Computed values

Calculations on Hf0.5Zr0.5O2 in space group Pca2₁ (No. 29) ((101) film with εxx = εyy = +3% in the film plane, one Hf16Zr16O64 SQS supercell, homogeneous reversal via space group Pbcm, O atoms traversing the cation planes) with DFT-PBEsol (remark: the same calculation in r2SCAN+rVV10 missed its lab check; real films switch at far lower fields) yield an Ec (intrinsic, max. path slope, forward) of 18.5 MV/cm and an intrinsic coercive field from max. dE/dP along the path, backward switching of 18.4 MV/cm.
With DFT (r2SCAN), we obtain for Ba- and Ta-codoped o-Hf0.5Zr0.5O2 (Pca2₁), Ba at 3.12% and Ta at 6.25% of the cation sublattice (all stresses relaxed to zero, one SQS model Zr15Hf14Ta2BaO64, homogeneous (not domain-wall) switching with polar and spacer layers swapped) (remark: the same calculation in r2SCAN+rVV10 missed its lab check; real films switch at far lower fields) an Ec (intrinsic, max. path slope, forward) of 11.3 MV/cm and an intrinsic coercive field from max. dE/dP along the path, backward switching of 10.6 MV/cm.
With r2SCAN+rVV10, we obtain for wurtzite-structure ZnO with 2.08% cation-site occupancy by germanium and 2.08% charge-compensating metal-site vacancies (zero stress, single Zn46GeO48 SQS, homogeneous polarization switching via the nonpolar h-BN-like phase) (remark: this method missed its lab check; real films switch at far lower fields) an Ec (intrinsic, max. path slope, forward) of 16.4 MV/cm and an intrinsic coercive field from max. dE/dP along the path, backward switching of 16.4 MV/cm.
With DFT (LDA), we obtain for wz-Al0.67Sc0.33N containing substitutional C and O at anion-site fractions of 2.08% and 2.08%, respectively (zero stress, single Al32Sc16CN46O SQS, homogeneous polarization switching via the nonpolar h-BN-like phase) (remark: the same calculation in r2SCAN+rVV10 missed its lab check; real films switch at far lower fields) an Ec (intrinsic, max. path slope, forward) of 8.4 MV/cm and an intrinsic coercive field from max. dE/dP along the path, backward switching of 6.8 MV/cm.
Calculations on polar orthorhombic (Pca21) ZrO2 with Mg on 3.12% of the cation sites, compensating vacancies on 1.56% of the O sites and uncompensated vacancies on 3.12% of the O sites (stress-free, one quasi-random Zr31MgO61 cell, uniform polarization reversal with the polar and spacer layers swapping roles) with r2SCAN+rVV10 (remark: this method missed its lab check; real films switch at far lower fields) yield an Ec (intrinsic, max. path slope, forward) of 7.1 MV/cm and an intrinsic coercive field from max. dE/dP along the path, backward switching of 3.3 MV/cm.
With DFT-PBEsol, we obtain for Ge- and Ti-codoped o-ZrO2 (Pca2₁), Ge at 6.25% and Ti at 6.25% of the cation sublattice (zero external stress, single Zr28Ge2Ti2O64 SQS cell, concerted ferroelectric switching via tetragonal geometry) (remark: the same calculation in r2SCAN+rVV10 missed its lab check; the polar phase is strongly distorted; real films switch at far lower fields) an Ec (intrinsic, max. path slope, forward) of 9.4 MV/cm and an intrinsic coercive field from max. dE/dP along the path, backward switching of 5.7 MV/cm.
With DFT (r2SCAN), we obtain for polar orthorhombic (Pca21) ZrO2 with La on 3.12% of the cation sites and Cl on 1.56% of the anion sites (stress-free, one quasi-random Zr31LaO63Cl cell, uniform polarization reversal through the tetragonal structure) (remark: the same calculation in r2SCAN+rVV10 missed its lab check; real films switch at far lower fields) an Ec (intrinsic, max. path slope, forward) of 11.1 MV/cm and an intrinsic coercive field from max. dE/dP along the path, backward switching of 9.8 MV/cm.
Calculations on the polar Pca2₁ phase of HfO2 with 6.25 cat.% Gd and compensating vacancies on 1.56% of O sites ((001) film with εxx = εyy = 0% in the film plane, one Hf30Gd2O63 SQS supercell, homogeneous reversal via space group Pbcm, O atoms traversing the cation planes) with DFT-PBEsol (remark: the same calculation in r2SCAN+rVV10 missed its lab check; real films switch at far lower fields) yield an Ec (intrinsic, max. path slope, forward) of 18.6 MV/cm and an intrinsic coercive field from max. dE/dP along the path, backward switching of 18.5 MV/cm.
Calculations on Ba- and W-codoped o-Hf0.5Zr0.5O2 (Pca2₁), Ba at 3.12% and W at 3.12% of the cation sublattice (zero external stress, single Hf15Zr15BaWO64 SQS cell, concerted ferroelectric switching via tetragonal geometry) with DFT (LDA) (remark: the same calculation in r2SCAN+rVV10 missed its lab check; the tetragonal structure is no minimum here, so the path may pass by others; real films switch at far lower fields) yield an Ec (intrinsic, max. path slope, forward) of 11.7 MV/cm and an intrinsic coercive field from max. dE/dP along the path, backward switching of 11.0 MV/cm.
With DFT (LDA), we obtain for GaN (wurtzite), Li content 8.33% and Ti content 16.7% of cation sites (zero stress, single Ga36Ti8Li4N48 SQS, homogeneous polarization switching via the nonpolar h-BN-like phase) (remark: the same calculation in r2SCAN+rVV10 missed its lab check; real films switch at far lower fields) an Ec (intrinsic, max. path slope, forward) of 24.4 MV/cm and an intrinsic coercive field from max. dE/dP along the path, backward switching of 25.9 MV/cm.
Calculations on the polar Pca2₁ phase of Hf0.25Zr0.75O2 with 6.25 cat.% Si (all stresses relaxed to zero, one SQS model Zr23Hf7Si2O64, homogeneous (not domain-wall) switching with polar and spacer layers swapped) with DFT-PBEsol (remark: the same calculation in r2SCAN+rVV10 missed its lab check; a more distorted form of the stress-free polar phase is lower; real films switch at far lower fields) yield an Ec (intrinsic, max. path slope, forward) of 7.1 MV/cm and an intrinsic coercive field from max. dE/dP along the path, backward switching of 11.8 MV/cm.
With DFT (r2SCAN), we obtain for the polar Pca2₁ phase of ZrO2 with 6.25 cat.% La and compensating vacancies on 1.56% of O sites ((111) film with εxx = εyy = +1% in the film plane, one Zr30La2O63 SQS supercell, homogeneous reversal via space group Pbcm, O atoms traversing the cation planes) (remark: the same calculation in r2SCAN+rVV10 missed its lab check; real films switch at far lower fields) an Ec (intrinsic, max. path slope, forward) of 15.8 MV/cm and an intrinsic coercive field from max. dE/dP along the path, backward switching of 14.8 MV/cm.
Calculations on Ba- and Mo-codoped o-ZrO2 (Pca2₁), Ba at 3.12% and Mo at 3.12% of the cation sublattice (all stresses relaxed to zero, one SQS model Zr30BaMoO64, homogeneous (not domain-wall) switching with polar and spacer layers swapped) with DFT (r2SCAN) (remark: the same calculation in r2SCAN+rVV10 missed its lab check; real films switch at far lower fields) yield an Ec (intrinsic, max. path slope, forward) of 6.1 MV/cm and an intrinsic coercive field from max. dE/dP along the path, backward switching of 6.1 MV/cm.
Calculations on the polar Pca2₁ phase of HfO2 with 6.25 cat.% Y and compensating vacancies on 1.56% of O sites ((001) film, -2% biaxial strain, Hf30Y2O63 SQS cell, homogeneous polarization switching via the tetragonal phase) with r2SCAN+rVV10 (remark: this method missed its lab check; real films switch at far lower fields) yield an Ec (intrinsic, max. path slope, forward) of 15.7 MV/cm and an intrinsic coercive field from max. dE/dP along the path, backward switching of 11.1 MV/cm.
With r2SCAN+rVV10, we obtain for HfO2:La (Pca2₁, La on 6.25% of cation sites, 1.56% of O sites vacant for charge balance), dopants filling adjacent (010) cation planes in turn (zero stress, Hf30La2O63 supercell, homogeneous switching with the polar and spacer layers exchanging roles) (remark: this method missed its lab check; another path to the same state is lower; real films switch at far lower fields) an Ec (intrinsic, max. path slope, forward) of 17.9 MV/cm and an intrinsic coercive field from max. dE/dP along the path, backward switching of 14.8 MV/cm.
With DFT-PBEsol, we obtain for Sr- and Mo-codoped o-ZrO2 (Pca2₁), Sr at 6.25% and Mo at 6.25% of the cation sublattice (all stresses relaxed to zero, one SQS model Zr28Sr2Mo2O64, homogeneous (not domain-wall) switching with polar and spacer layers swapped) (remark: the same calculation in r2SCAN+rVV10 missed its lab check; real films switch at far lower fields) an Ec (intrinsic, max. path slope, forward) of 6.9 MV/cm and an intrinsic coercive field from max. dE/dP along the path, backward switching of 7.0 MV/cm.
Calculations on O-substituted wurtzite Al0.75Sc0.25N (anion-site fraction 6.25%) with compensating cation vacancies (cation-site fraction 2.08%) (film orientation (0001), biaxial strain +1%, one Al35Sc12N45O3 SQS, switching path: uniform, via layered hexagonal) with DFT (LDA) (remark: the same calculation in r2SCAN+rVV10 missed its lab check; real films switch at far lower fields) yield an Ec (intrinsic, max. path slope, forward) of 20.2 MV/cm and an intrinsic coercive field from max. dE/dP along the path, backward switching of 18.8 MV/cm.
Calculations on the polar Pca2₁ phase of HfO2 with 6.25 cat.% Ca and compensating vacancies on 3.12% of O sites ((111) film, +2% biaxial strain, Hf30Ca2O62 SQS cell, homogeneous polarization switching via the tetragonal phase) with DFT (r2SCAN) (remark: the same calculation in r2SCAN+rVV10 missed its lab check; the tetragonal structure is distorted; real films switch at far lower fields) yield an Ec (intrinsic, max. path slope, forward) of 10.0 MV/cm and an intrinsic coercive field from max. dE/dP along the path, backward switching of 5.5 MV/cm.
With DFT-PBEsol, we obtain for wurtzite GaN with Be on 12.5% of the cation sites and Sn on 12.5% of the cation sites (stress-free, one quasi-random Ga36Be6Sn6N48 cell, uniform polarization reversal through the layered hexagonal structure) (remark: the same calculation in r2SCAN+rVV10 missed its lab check; real films switch at far lower fields) an Ec (intrinsic, max. path slope, forward) of 31.5 MV/cm and an intrinsic coercive field from max. dE/dP along the path, backward switching of 31.6 MV/cm.
Calculations on GaN (wurtzite), Be content 4.17% and Sn content 4.17% of cation sites (zero stress, single Ga44Be2Sn2N48 SQS, homogeneous polarization switching via the nonpolar h-BN-like phase) with r2SCAN+rVV10 (remark: this method missed its lab check; real films switch at far lower fields) yield an Ec (intrinsic, max. path slope, forward) of 36.5 MV/cm and an intrinsic coercive field from max. dE/dP along the path, backward switching of 36.5 MV/cm.
Calculations on polar orthorhombic (Pca21) HfO2 with Li on 6.25% of the cation sites and compensating vacancies on 4.69% of the O sites (stress-free, one quasi-random Hf30Li2O61 cell, uniform polarization reversal through the tetragonal structure) with DFT-PBEsol (remark: the same calculation in r2SCAN+rVV10 missed its lab check; the tetragonal structure is distorted; real films switch at far lower fields) yield an Ec (intrinsic, max. path slope, forward) of 9.0 MV/cm and an intrinsic coercive field from max. dE/dP along the path, backward switching of 11.3 MV/cm.
Calculations on the polar Pca2₁ phase of HfO2 with 6.25 cat.% Tm and compensating vacancies on 1.56% of O sites (zero external stress, single Hf30Tm2O63 SQS cell, concerted ferroelectric switching via tetragonal geometry) with DFT-PBEsol (remark: the same calculation in r2SCAN+rVV10 missed its lab check; the tetragonal structure is distorted; real films switch at far lower fields) yield an Ec (intrinsic, max. path slope, forward) of 15.9 MV/cm and an intrinsic coercive field from max. dE/dP along the path, backward switching of 12.5 MV/cm.
Calculations on wurtzite Al0.75Sc0.25N with Mg on 8.33% of the cation sites and Si on 8.33% of the cation sites (stress-free, one quasi-random Al28Sc12Si4Mg4N48 cell, uniform polarization reversal through the layered hexagonal structure) with r2SCAN+rVV10 (remark: this method missed its lab check; real films switch at far lower fields) yield an Ec (intrinsic, max. path slope, forward) of 16.9 MV/cm and an intrinsic coercive field from max. dE/dP along the path, backward switching of 16.9 MV/cm.